Calculated properties

beta-moly disilicide (P6_222, #180), Au_i center
functional: r²SCAN
distance between Au and its nearest neighbor Si in the +1 charge state: 2.21 Å
distance between Au and its nearest neighbor Si in the -1 charge state: 2.22 Å